Task: estimate the r2SCAN+rVV10 result for the reaction Ge-H* + Hf(NEtMe)4 → Ge-Hf(NEtMe)3* + HNEtMe (ligand exchange on a hydrogen-ended surface) on Ge(100) (2×1) surface with two H per dimer, one on each dimer atom (1.28 nm² supercell).
Answer: Hf-Ge internuclear distance across the new bond in the optimized product structure 2.79 angstrom